Computed values

bare (0001) face of ruthenium, reaction Ru(PhEt)(Et-chd) → Ru(PhEt)* + Et-chd* (Ru(PhEt)(Et-chd) = (1-ethyl-1,4-cyclohexadiene)(ethylbenzene)ruthenium) at a full inhibitor layer of ethanol (bound by EtOH → C2H5O* + ½ H2; 5.7 per nm²), lateral cell area 1.57 nm², under 10 Pa of gas by transition-state theory on rev-vdW-DF2//r²SCAN+rVV10 (remark: not checked against measurements; from a constrained structure, not a true saddle; the final products' energy is unknown; the inhibitors move aside, over an unknown barrier; with estimated vibrations) → log10 of the net turnover frequency in s⁻¹ at 150 °C, neglecting competing reactions -56.2, log10 of the net turnover frequency in s⁻¹ at 250 °C, neglecting competing reactions -45.5, log10 of the net turnover frequency in s⁻¹ at 350 °C, neglecting competing reactions -38.2
tetragonal GeO<sub>2</sub>, point defect As<sub>Ge</sub>, charge state +1 by r2SCAN meta-GGA → on-site IFC of As (softest axis) 28.0 eV/Å², middle eigenvalue of the on-site force-constant matrix of As 31.5 eV/Å², largest eigenvalue of the on-site force-constant matrix of As 44.4 eV/Å²
low-density a-InGaZnO<sub>4</sub> (ρ = 5.24 g/cm³), O atom (of a hydroxyl; neighbours Ga at 1.86 Å (which has 4 O), Zn at 1.92 Å (4 O); H at 0.982 Å; 0.98 Å from the defect) at interstitial H (charge +1; as a hydroxyl; nearest metals Ga at 2.4 Å, Zn at 2.4 Å, In at 3.1 Å, Ga at 3.3 Å and Ga at 3.3 Å) by r2SCAN meta-GGA (remark: such values missed their lab check; a learned potential made the glass) → ¹⁷O quadrupole coupling C_Q (eQV_zz/h) 6.72 MHz, EFG asymmetry parameter η 0.77
α-AlF3(01-12) at its fivefold site, reaction Al* + 3 F* + 2 CH3CN(g) → Al vacancy + AlF3(CH3CN)2(g) at a top Al atom (originally bonded to 5 F), 1.92 nm² cell by rev-vdW-DF2//r²SCAN+rVV10 (remark: not checked against measurements) → overall reaction energy per removed atom 3.03 eV
oxygen vacancy in amorphous indium–zinc oxide (In:Zn atomic ratio 2:1), N = 168 atoms, sample 6 by r2SCAN meta-GGA (remark: a learned potential made the glass; not checked against measurements; the RPA puts such levels lower in energy; the neutral vacancy may ionise in a larger cell) → +2/0 transition level depth below the conduction band edge, from the global-minimum site of each charge state -0.48 eV
amorphous SiO<sub>2</sub> containing 1.4 free OH per nm², ligand transfer O* + SF4 → O-SF3* + F*, which hands F to a top Si atom (originally bonded to 4 O), in-plane supercell area: 1.45 nm2 by rev-vdW-DF2//r²SCAN+rVV10 (remark: not checked against measurements; one patch of a glass that a learned potential made; other bonds change too; the site is in a strained three-membered ring; the surface is metastable, as it has a lower form) → reaction energy referenced to the separated reactants -1.48 eV
a-HfO<sub>2</sub> with an OH site density of 6.7 sites/nm², reaction PH3 → PH2* + H* (with the H going to the surface's O), lateral cell area 1.19 nm², under 10 Pa of gas by transition-state theory on HSE06-D3(BJ)//r²SCAN+rVV10 (remark: r2SCAN+rVV10 missed its lab check on sticking probabilities; one patch of a glass that a learned potential made; other bonds change too) → E<sub>a</sub>(from adsorbed state, 250 °C) in the Arrhenius rate law 0.78 eV, base-10 logarithm of the unimolecular rate constant from the adsorbed state in s⁻¹ at 250 °C 4.0, log10 of the reverse rate constant in s⁻¹ at 250 °C 10.5, log10 of the forward turnover frequency in s⁻¹ at 250 °C, neglecting the reverse reaction -0.7
dissociation of gaseous C<sub>2</sub>H<sub>2</sub> into two CH fragments, parent molecule: acetylene by CCSD(T)//ωB97X-D3(BJ) (remark: not checked against measurements) → BDE at 0 K 9.77 eV
dissociation of adsorbed CHCHCO into adsorbed CCHCO and H on Ni(111) by harmonic transition-state theory on RPBE//rev-vdW-DF2 → lg(k<sub>fwd</sub>/s⁻¹) at 200 °C 6.1, lg(k<sub>fwd</sub>/s⁻¹) at 300 °C 7.3, lg(k<sub>fwd</sub>/s⁻¹) at 400 °C 8.2, log10 of the reverse rate constant in s⁻¹ at 300 °C, per site at unit coverages 8.0
gas-phase reaction SiMe2(OMe)2 + HF → SiMeF(OMe)2 + CH4 by transition-state theory on CCSD(T)//PBE0-D3(BJ) (remark: not checked against measurements; the barrier from the reactants' complex may be much higher) → log10 of the pseudo-first-order rate coefficient (s⁻¹) at 200 °C under 100 Pa of the co-reactant -13.5, log10 of the pseudo-first-order rate coefficient (s⁻¹) at 300 °C under 100 Pa of the co-reactant -10.8, log10 of the pseudo-first-order rate coefficient (s⁻¹) at 400 °C under 100 Pa of the co-reactant -8.8
(2×1)-reconstructed Si(100) surface with one Si–OH and one Si–H per dimer, all Si–OH on the same side of the row, N atom (bonded to 2 C and Ta; N-C 1.45 Å, N-Ta 2.06 Å; one of 4 alike) of intact adsorbed Ta(NMe2)5, adsorbate coverage of 0.85 per nm² by PBEsol ΔSCF on r²SCAN+rVV10 geometries (remark: not checked against measurements) → core-level N 1s binding-energy shift (relative to N bonded to 2 C and Ta in gaseous Ta(NMe2)5, 1.44, 1.45 and 2.03 Å from its heavy neighbours) -0.80 eV
surface reaction cyclo[C(CC)CCH(O)CHCHCH](ads) → cyclo[C(CC)CCH(O)CCHCH](ads) + H(ads) on Mo(111) by rev-vdW-DF2 (remark: this method missed its lab check) → barrier height from the adsorbed reactant to the transition state 1.39 eV
surface reaction IrCl(CO)<sub>3</sub>* + Al* ⟶ Ir(CO)<sub>3</sub>* + AlCl* on the Ir(111) slab by RPBE//rev-vdW-DF2 (remark: this method puts whole depositions too far uphill) → surface reaction energy ΔE, each adsorbate in its own cell -1.85 eV
unsupported (001) nanosheet comprising 4 cationic layers of orthorhombic Pca21-Hf<sub>0.5</sub>Zr<sub>0.5</sub>O<sub>2</sub>, P ∥ c, alt. Hf/Zr planes, F⁻ ads. on (+) face, O swapped for F on (−) face, 1 each per 26 Å² by r²SCAN+rVV10 (remark: not checked against measurements; rough) → triplet–singlet energy difference (positive when the singlet is lower) 4.6 eV
free pair of neutral helium and antimony atoms, lowest unrestricted SCF solution located by scalar-relativistic r²SCAN → net number of unpaired spins at a separation of 0.35 Å 1, net number of unpaired spins at a separation of 0.4 Å 1, net number of unpaired spins at a separation of 0.45 Å 1, net number of unpaired spins at a separation of 0.5 Å 1, net number of unpaired spins at a separation of 0.6 Å 1, net number of unpaired spins at a separation of 0.7 Å 1
Al on Mo's site in amorphous Mo2C, mean over sites by r2SCAN meta-GGA (remark: not checked against measurements; a learned potential made the glass; sites were chosen for an easy hop of the host's atom) → energy gained on bringing a Mo vacancy from far away to a neighbouring site 0.21 eV, activation barrier for a jump into an adjacent vacant Mo site 0.41 eV, vacancy-mechanism activation energy referenced to Mo self-diffusion, ΔE<sub>m</sub> − E<sub>b</sub> with E<sub>b</sub> positive for attraction -0.93 eV
Al on Hf's site in a stack of amorphous HfO2 between TaN(001) electrodes with 4.8 more O per nm², 9.7 Å from the electrode's outer plane at interface 1, in the amorphous HfO2, at a site bonded to 7 O, 8.0×10¹³ per cm² by r2SCAN meta-GGA (remark: one site in one model) → stable charge state for E<sub>F</sub> at the electrode Fermi level -1 e, defect-induced gain in Bader electrons of the electrode -0.46, Bader effective charge of the Al atom (negative = electrons gained) 2.59 e, d<sub>min</sub> of the Al atom (bond to O) 1.84 Å
SiH(GeH<sub>3</sub>)<sub>2</sub>-H + H<sub>2</sub>O<sub>2</sub> reaction (aqueous Si-H oxidation, cluster model of SiGe), 3 extra explicit H2O, [etchant] = 1 M, multistep oxidation pathway by ωB97M-V/C-PCM//B3LYP-D4 (remark: this method missed its lab check) → relative Gibbs energy of the pre-reactive complex (25 °C, separated reactants as zero) 38.8 kJ mol⁻¹, free energy of the adduct intermediate relative to the isolated reactants at 25 °C 113.6 kJ mol⁻¹, G<sub>rel</sub> of TS2 (H–O formation, Si–H and O–O scission, 25 °C, zero at isolated reactants) 146.8 kJ mol⁻¹, Gibbs free energy of the product complex relative to the separated reactants at 25 °C -384.3 kJ mol⁻¹
H/O/TiN(111) with a full O layer on the next-layer N sites and an H:O ratio of 1:3, H sitting on O, (cyclopentadienyl)trimethoxohafnium adsorbed, 0.93 nm² periodic slab model by RPBE//r²SCAN+rVV10 (remark: not checked against measurements; crowded by its periodic images) → molecular adsorption energy (negative if bound) 0.63 eV